* Li3AlGa2S3Se3 (Cm), (010) face, 5.5 Å thin film: DFT-PBEsol surface energy 0.51 J/m²
* Pd2SeTe (P-6m2), (11-20) face, 6.1 Å thin film: SevenNet-l3i5 (machine-learned potential) surface energy 0.33 J/m²
* In3PAs2 (P3m1), (11-20) surface, 4.3 Å film: AM05 (remark: doubtful: it includes the strain energy of another functional's geometry) surface energy 0.42 J/m²
* Ge5S2Te3 (Cm), (010) surface, 4.0 Å film: DFT-PBEsol surface energy 0.24 J/m²
* Ga2NP (P3m1), (11-20) face, 7.1 Å thin film: DFT-PBE surface energy 0.30 J/m²
* GaAlSb2 (Cm), (010) face, 11.2 Å thin film: DFT (LDA) (remark: doubtful: it includes the strain energy of another functional's geometry) surface energy 0.56 J/m²
* Ir2SbAsS2 (P21), (001) face, 17.7 Å thin film: DFT-PBE (remark: doubtful: it includes the strain energy of another functional's geometry) surface energy 1.14 J/m²
* zirconium titanate (P2/c), (001) face, 7.7 Å thin film: PET-OMat-S (machine-learned potential) surface energy 0.96 J/m²
* titanium orthosilicate (Cmmm), (010) face, 12.5 Å thin film: DFT (LDA) surface energy 1.29 J/m²
* tantalum pentoxide (Cmmm), (010) face, 6.6 Å thin film: WC (remark: doubtful: it includes the strain energy of another functional's geometry) surface energy 0.81 J/m²
* Cu3Al (Pmmn), (100) surface, 4.2 Å film: DFT-PBEsol surface energy 1.51 J/m²
* HfWO4 (Pmn21), (100) face, 6.1 Å thin film: PET-MAD-S 1.6 (machine-learned potential) surface energy 1.23 J/m²